* BaCaAs2 (P-6m2), Ge substituting for As, 1 in 16: PBEsol+D3 (remark: doubtful: it includes the strain energy of another functional's geometry) substitution energy 1.5 eV
* InGaSe<sub>2</sub> (No. 156), freestanding sheet, 2 monolayers: PET-OMAD-S+D3(BJ) (machine-learned potential) energy of cleavage 0.5 J/m2
* NbRu<sub>2</sub>Fe (No. 123), neutral vacant ruthenium site, supercell size: 32 atoms, reference: pure elements: r²SCAN+rVV10 E<sub>f</sub> 2.1 eV
* SrNiO3 (P63mc), (10-10) surface, 9.3 Å film: r²SCAN+rVV10 ionisation energy 4.5 eV
* Ca<sub>6</sub>SnSiO<sub>2</sub> (No. 139): PBE0 calculated E<sub>gap</sub> 0.9 eV
* Zr<sub>2</sub>TiVC<sub>4</sub>(11-20) (No. 160), thickness t = 7.9 Å: PBEsol electron work function 3.7 eV
* CaMg<sub>2</sub>Au<sub>2</sub> (No. 123), neutral calcium-on-gold antisite, supercell of 30 atoms: r2SCAN mean outward displacement of first-shell atoms from the defect site 0.226 Å, largest displacement of a host atom 0.290 Å
* WGe<sub>2</sub> (No. 139), lead replacing tungsten, Pb doping level: 20%: r²SCAN+SOC density of states within about 0.4 eV of the Fermi energy 0.359 states/eV per atom
* Mg4Pt5Al (P4/mmm), neutral Mg-on-Pt antisite (site 1 of 3), 40-atom cell, from the pure elements: HSE06 (remark: doubtful: it includes the strain energy of another functional's geometry) E<sub>f</sub> 1.9 eV
* V<sub>12</sub>Al<sub>3</sub>Ge (No. 47), neutral vanadium-on-aluminum antisite (site 2 of 2), supercell of 32 atoms: r2SCAN mean outward displacement of first-shell atoms from the defect site -0.028 Å, largest displacement of a host atom 0.066 Å
* K<sub>4</sub>MnCl<sub>6</sub> (No. 229), sulfur replacing chlorine, sublattice concentration 1/18: r2SCAN substitution energy 2.5 eV
* V<sub>5</sub>Pd<sub>7</sub>(100) (No. 12), thickness t = 12.2 Å: LDA electron work function 4.6 eV
* MgTiPtPd (No. 216): HSE06 density of states within about 0.4 eV of the Fermi energy 0.562 states/eV per atom
* Fe<sub>2</sub>Ga<sub>2</sub>S<sub>5</sub> (No. 164), freestanding sheet, 2 monolayers: HSE06 (remark: not the ground state) total magnetic moment per atom 0.9 μB per atom
* Ba<sub>3</sub>Sr<sub>3</sub>Sn<sub>2</sub>Te<sub>8</sub> (No. 6): PET-OMAD-S (machine-learned potential) formation energy per atom -1.3 eV atom⁻¹
* Cd<sub>6</sub>Se<sub>5</sub>Te (No. 157): PET-OMAD-S (machine-learned potential) (remark: without LO-TO splitting) maximum zone-center phonon frequency (no LO-TO splitting) 191 cm^-1
* BPSe<sub>4</sub> (No. 16): HSE06+D3 cell length a 5.652 Å, length of lattice vector b 5.657 Å, c lattice constant 9.647 Å
* TiRuIrAl, (110) film, about 11 Å thick: HSE06 calculated E<sub>gap</sub> 0.0 eV
* Cs2PtH4 (P42/mnm), neutral Pt interstitial, 28-atom cell: HSE06 calculated widest gap in the density of states around E<sub>F</sub> 3.049 eV, calculated energy of the lowest unoccupied state relative to the highest occupied state 3.049 eV
* BaLaPd<sub>2</sub>Sb<sub>2</sub> (No. 164), neutral palladium-on-lanthanum antisite, supercell of 24 atoms: r2SCAN (remark: doubtful: a reported test of magnetic order or of stability may not show what is said of it) mean outward displacement of first-shell atoms from the defect site -0.129 Å, largest displacement of a host atom 0.932 Å
* spinel ZnGa<sub>2</sub>O<sub>4</sub>, titanium replacing zinc, Ti doping level: 12.5%: r2SCAN (remark: doubtful: the moment doesn't fit the electron count, so bands are partly filled on this k-mesh) total magnetization of the cell 1.484 μB, maximum site-projected spin moment 1.101 μB
* Cr<sub>2</sub>Pd<sub>2</sub>C(10-11) (No. 166), thickness t = 7.2 Å: r2SCAN (remark: doubtful) total magnetic moment per atom 0.3 μB per atom
* BaAg<sub>3</sub>In<sub>4</sub> (No. 123), cesium replacing barium, sublattice concentration 1/4: r2SCAN density of states within about 0.4 eV of the Fermi energy 0.416 states/eV per atom
* In<sub>3</sub>Al<sub>2</sub>Sb<sub>5</sub>(100) (No. 44), thickness t = 6.8 Å: PBEsol ionisation energy 4.8 eV